First-principles data

According to RPBE, an O vacancy near the HfO2/Ga-terminated GaAs(001) interface (0.1 Å into the GaAs from interface 1, the upper cation-terminated (001) face of GaAs against HfO2, total charge 0, reaction: the O vacancy + H2 → 2 H on its cations) (remark: one path at one site in one model; the products have a lower arrangement; not checked against measurements) has an energy of the final state relative to the neutral site alone and H2 in the gas of 1.24 eV.
According to RPBE, V_O near the SiO2/relaxed Si0.25Ge0.75(001) interface (1.4 Å into the amorphous SiO2 from interface 1, total charge 0, reaction: Si-Si + H2 → Si-H + H-Si) (remark: one path at one site in one model; the products have a lower arrangement; not checked against measurements) has an energy of the final state relative to the neutral site alone and H2 in the gas of 1.06 eV.